Computed values

With ωB97M-V//r²SCAN+rVV10, we obtain for Zr(NMe2)4 adsorbed on chlorinated monoclinic HfO2(-111), with 2.3 terminal Cl and 6.9 bridging Cl per nm² (coverage 0.76 per nm², intact) (remark: not checked against measurements) an adsorption energy (negative if bound) of -0.86 eV.

With HSE06-D3//r²SCAN+rVV10, we obtain for AlCl3 adsorption on diamond(100)-(2 × 1) with both dimer atoms each bearing one H (coverage 0.99 per nm², intact) (remark: not checked against measurements; counts from the monomer, though the vapour can be largely dimers) an adsorption energy (negative if bound) of -0.53 eV.

With RPBE//rev-vdW-DF2, we obtain for Ru(chd)(CO)3 adsorbed on Ru(0001) precovered with 3.8 NH per nm² (1.59 nm² cell, chd: 1,3-cyclohexadiene) (remark: the same calculation in rev-vdW-DF2 missed its lab check on clean surfaces) an adsorption energy E_ads (negative = bound) of -0.54 eV and a change in E_ads with respect to the pristine surface (positive = less strongly bound) of 0.65 eV.

Calculations on SiF2* on Si-terminated TaSi2(10-12) with rev-vdW-DF2 (remark: this method missed its lab check) yield an adsorption energy E_ads (negative = bound) of -1.74 eV and a formation energy referenced to gas-phase HF, SiH4 and H2 of -2.83 eV.

With vdW-DF2, we obtain for CH2F2(ads) on TiN(111) with NH termination, one NH on every next nitrogen lattice site (coverage 1.08 per nm², intact) (remark: not checked against measurements; an idealized termination) an adsorption energy (negative if bound) of -0.23 eV.

Calculations on AlCl3 on the clean wurtzite ZnO(10-10) surface (coverage 0.75 per nm², intact) with r²SCAN+rVV10 (remark: not checked against measurements; counts from the monomer, though the vapour can be largely dimers) yield an adsorption energy (negative if bound) of -3.75 eV.

Calculations on SiH3(NEt2) adsorbed on bare anatase TiO2(101) (coverage 0.86 per nm², intact) with r²SCAN+rVV10 (remark: not checked against measurements) yield an adsorption energy (negative if bound) of -1.03 eV.

With RPBE-D3//r²SCAN+rVV10, we obtain for B2H6 on β-Si3N4(0001) with surface coverages of 6.0 NH2/nm² and 6.0 NH/nm² (coverage 0.67 per nm², intact) (remark: not checked against measurements) an adsorption energy (negative if bound) of -0.34 eV.

Calculations on SiH4 adsorbed on fluorinated α-Al2O3(1-102) with 8.2 terminal F and 8.2 bridging F per nm² (coverage 0.82 per nm², intact) with RPBE-D3//r²SCAN+rVV10 (remark: not checked against measurements; the surface is metastable, as it has a lower form) yield an adsorption energy (negative if bound) of -0.18 eV.

Calculations on F2 on 4H-SiC(0001) terminated by one H atom per surface Si atom (coverage 1.02 per nm², intact) with RPBE-D3//r²SCAN+rVV10 (remark: not checked against measurements; at best metastable, as a reacted form is lower in r2SCAN+rVV10) yield an adsorption energy (negative if bound) of -0.06 eV.

Calculations on Si3H8 on Ni/Si-terminated NiSi(111) with preadsorbed Cp (1.9 nm⁻²) (1.54 nm² cell) with r²SCAN+rVV10//rev-vdW-DF2 (remark: the same calculation in rev-vdW-DF2 missed its lab check on clean surfaces) yield an adsorption energy E_ads (negative = bound) of -0.58 eV.

With rev-vdW-DF2, we obtain for HBr on Mo(111) (remark: this method missed its lab check) an adsorption energy E_ads (negative = bound) of -0.45 eV.

Calculations on cyclo-CH2CH2CH2CH2CH2CH2CH2CH2 adsorbed on Ir(111) with RPBE//rev-vdW-DF2 (remark: the same calculation in rev-vdW-DF2 missed its lab check) yield an adsorption energy E_ads (negative = bound) of 0.54 eV and an energy of formation from CH4(g) and H2(g) of 7.33 eV.

Calculations on O2 adsorbed on the fluorinated m-ZrO2(-111) surface with a surface F density of 18.0 nm⁻² (coverage 0.75 per nm², intact) with RPBE-D3//r²SCAN+rVV10 (remark: not checked against measurements; the surface is metastable, as it has a lower form) yield an adsorption energy (negative if bound) of -0.04 eV.

With rev-vdW-DF2//r²SCAN+rVV10, we obtain for SiH3(NMe2) adsorbed on dried amorphous SiO2, with strained, exposed Si and 1.4 free OH per nm² (coverage 0.69 per nm², intact) (remark: the same calculation in r2SCAN+rVV10 missed its lab check; one small patch, and a learned potential made the glass; the surface is metastable, as it has a lower form; at best metastable, as a reacted form is lower in r2SCAN+rVV10) an adsorption energy (negative if bound) of -1.65 eV.

With RPA@PBEsol//r²SCAN+rVV10, we obtain for adsorbed SiH4 on rutile SnO2(110) after fluorination to 4.7 terminal plus 4.7 bridging F per nm² (coverage 0.78 per nm², intact) (remark: not checked against measurements; depends on the slab's thickness; at best metastable, as a reacted form is lower in r2SCAN+rVV10) an adsorption energy (negative if bound) of -0.09 eV.